Calculated properties

r2SCAN meta-GGA predicts that the (100) surface of IrNiGaBi in Pmn21 (7.8 Å film) has an E_surf of 1.0 J/m².
r2SCAN meta-GGA gives a 2D form of CuZnAsBr in R3m (1-layer slab) (remark: doubtful) a work function φ of 5.2 eV.
PET-OMat-S+D3(BJ) (machine-learned potential) predicts that the wurtzite InSb(112̄0) surface (film 6.9 angstroms in thickness) has an E_surf of 0.5 J/m².
DFT-LDA gives Ge₂SbAlTe₅ in P3m1 a theoretical HOMO-LUMO gap of 0.000 eV.
DFT (PBE) gives the (001) surface of Co in Fm-3m (5.3 Å film) a DOS near E_F (about ±0.2 eV) of 1.534 states/eV per atom, a spin polarisation in the vicinity of the Fermi level of -80.05 % and a maximum local spin moment of 1.903 μB.
HSE06@PBE gives the Nᵢ (q = 0) defect in Al₅GaN₆ in P31m (36-atom supercell) (remark: doubtful) a theoretical widest DOS gap near the Fermi level E_F of 1.756 eV.
DFT (PBE) gives the (110) surface of RuRhAgAl in F-43m (6.6 Å film) an E_surf of 1.5 J/m².
DFT (PBE) gives the P(C) defect (site 5 of 5) in ordered Sn₀.₂Si₀.₈C in R3m (1 in every 15 substituted) a ΔE_sub of 1.7 eV.